Rh(111)/Ru(0001) (coherent interface, interfacial solute: B), one solute atom per 0.75 nm², matched at 1:1 surface cells, rotated by 0°, Ru strained by -0.6% and -0.6% / DFT (r2SCAN) (remark: this method missed its lab check; an idealized interface, with no sites tried inside the Ru; the host has moments that may be an artifact; the conductor would break within itself first) / change in ideal work of separation per segregant atom, Rice-Wang thermodynamic model, segregant on the Rh fracture surface (negative if embrittling): -0.25 eV / change in work of separation per area for cleavage that leaves the solute on rhodium: -0.05 J m-2
Sr and Sn co-doped wurtzite AlN (8.33% and 8.33% of cation sites, respectively), stress-free, one quasi-random Al40Sr4Sn4N48 cell / hybrid DFT (HSE06) (remark: this method missed its lab check) / calculated E$_{gap}$ (counting any defect levels): 3.1 eV